Experimentally, BaMgF4 (Cmc21) has a bulk modulus of 60.65 GPa (orthorhombic, 293 K, adiabatic, Hill average of single-crystal constants, ultrasonic pulse). BaMgF4 (Cmc21) was studied in DFT (r2SCAN), where its incompressibility equals 61 GPa.
Co4Fe3Si (I4/mmm) was studied in DFT (r2SCAN), where its density ρ equals 7.97 g/cm^3, its energy relative to the most stable decomposition products equals 13 meV/atom, its cohesive energy E_c equals 5.00 eV atom⁻¹ and its density of states at the Fermi level equals 0.23 per eV per atom.